{"compound": "SnGeO3", "space_group": "P21/c, no. 14", "method": "DFT-r2SCAN", "hole effective mass mh* harmonically averaged over directions [mₑ]": 1.294}
{"compound": "Y6PSe3S2", "space_group": "C2/m", "system": "(010) surface, 5.9 Å film", "method": "r2SCAN+rVV10", "E_vac − EF [eV]": 2.60}
{"compound": "Y4O (yttrium oxide)", "space_group": "Pm-3m, no. 221", "system": "substitutional F on the O site, 1 out of 8", "method": "DFT-r2SCAN", "lattice parameter along the a axis [Å]": 4.985, "mean dopant-site bond length (CN = 6) [Å]": 2.621, "change in cell volume per atom [%]": 1.112}
{"compound": "WNbTaHfSi2", "space_group": "Cm, no. 8", "method": "DFT-PBEsol", "polycrystalline transverse sound velocity [km s⁻¹]": 3.033, "Debye temperature from elastic constants [K]": 399.6}
{"compound": "ScGe (scandium monogermanide)", "space_group": "I41/amd, no. 141", "system": "(001) facet, film thickness 10.0 Å", "method": "DFT-HSE06", "electronic DOS in a window of about ±0.2 eV centered on the Fermi energy [states/eV per atom]": 0.609}
{"compound": "Ga2InB2Sb5", "space_group": "R3m, no. 160", "method": "DFT-r2SCAN", "electronic DOS in a window of about ±0.2 eV centered on the Fermi energy [states/eV per atom]": 0.077}
{"compound": "Ge3SSeTe", "space_group": "P1", "method": "DFT-HSE06", "lattice parameter along the a axis [Å]": 3.966, "cell length b [Å]": 8.435, "c-axis length [Å]": 9.345}
{"compound": "Sr3Pd3Ga2Sn intermetallic", "space_group": "Amm2, no. 38", "method": "DFT-r2SCAN", "E_form [eV atom⁻¹]": -0.67}
{"compound": "La3CuSnSe7 (lanthanum copper tin selenide)", "space_group": "P63, no. 173", "system": "substitutional Bi on the Se site (site 1 of 3), 1 out of 14", "method": "DFT (LDA)", "calculated maximum bandgap in the neighbourhood of the Fermi energy [eV]": 1.040, "calculated energy separation between the highest filled and lowest empty states [eV]": 0.000}
{"compound": "Zn5S4Te", "space_group": "I-4, no. 82", "method": "DFT-HSE06", "calculated maximum bandgap in the neighbourhood of the Fermi energy [eV]": 2.958, "calculated energy separation between the highest filled and lowest empty states [eV]": 2.958}
{"compound": "La2ZnGa2", "space_group": "C2/m", "method": "SevenNet-0 (machine-learned potential)", "average volume per atom [A^3/atom]": 25.5}
{"compound": "Ca2Ge3O8", "space_group": "C2/m", "system": "(110) surface, 10.3 Å film", "method": "HISS", "valence band maximum below the vacuum level [eV]": 8.39}
{"compound": "ilmenite-type zinc metasilicate(11-20)", "system": "film thickness 9.5 Å", "method": "DFT (LDA)", "remark": "doubtful: it includes the strain energy of another functional's geometry", "surface energy γ [J/m2]": 1.55}
{"compound": "TaNbN (tantalum niobium nitride)", "space_group": "Cm, no. 8", "method": "MACE-MPA-0 (machine-learned potential)", "average volume per atom [A^3/atom]": 13.7}
{"compound": "Ba2Ag5BiS6 (barium silver bismuth sulfide)", "space_group": "C2/m, no. 12", "system": "substitutional As on the S site (next to 3 Ag, 2 Ba and 1 Bi), doped with 5.56% arsenic", "method": "DFT-HSE06", "calculated maximum bandgap in the neighbourhood of the Fermi energy [eV]": 1.697, "calculated energy separation between the highest filled and lowest empty states [eV]": 0.000}
{"compound": "W7Ni6 intermetallic", "space_group": "R-3m, no. 166", "system": "(10-11) facet, film thickness 4.1 Å", "method": "r2SCAN+rVV10", "surface energy γ [J/m2]": 3.56}
{"compound": "SrYPd2 intermetallic", "space_group": "Pm, no. 6", "method": "DFT-HSE06", "remark": "doubtful: it includes the strain energy of another functional's geometry", "ΔE_mix vs. Cmcm YPd and Cmcm SrPd [meV/atom]": 64.89}
{"compound": "Ba2Mg6Sn3 intermetallic", "space_group": "P31m, no. 157", "method": "AM05", "electronic DOS in a window of about ±0.4 eV centered on the Fermi energy [states/eV per atom]": 0.382}
{"compound": "Hg2NbF6 (mercury niobium fluoride)", "space_group": "P-31m, no. 162", "method": "SevenNet-0 (machine-learned potential)", "average volume per atom [A^3/atom]": 18.5}
{"compound": "AlSc2B3N6", "space_group": "P31m, no. 157", "method": "vdW-DF3-opt2", "average volume per atom [A^3/atom]": 9.5}
{"compound": "AlGa3P3Sb", "space_group": "P3m1, no. 156", "system": "substitutional Ge on the Ga site (site 2 of 6), 1 out of 18", "method": "DFT-PBEsol", "substitution energy E_sub [eV]": 1.02}
{"compound": "Sc4AgZn", "space_group": "P4/mmm", "system": "(110) surface, 4.6 Å film", "method": "DFT-r2SCAN", "E_vac − EF [eV]": 3.22}
{"compound": "KBiS2 (potassium bismuth sulfide)", "space_group": "P-3m1, no. 164", "system": "neutral K vacancy, 36-atom supercell, referenced to the pure elements", "method": "MACE-MPA-0+D3(BJ) (machine-learned potential)", "defect formation enthalpy ΔHf [eV]": 2.50}
{"compound": "cristobalite-type germania", "space_group": "P41212, no. 92", "system": "neutral Ge vacancy, supercell of 24 atoms, under oxygen-rich conditions", "method": "DFT-r2SCAN", "defect formation enthalpy ΔHf [eV]": 6.44}